crystal & space group & case & method & work function [eV] \\
\hline
AlCu & #166 & (10-11) surface, 7.2 Å thin film & rev-vdW-DF2 & 4.5 \\
Sc3CoC4 & #71 & (1 0 0) surface, 6.8 Å thin film & LDA & 3.7 \\
ThHg2 & - & (11-20) film, about 7 Å thick, with In for the outermost Hg & PBEsol & 4.0 \\
L12 TiZn3 & Pm-3m & (111) surface, 8.9 Å film & PBEsol & 4.1 \\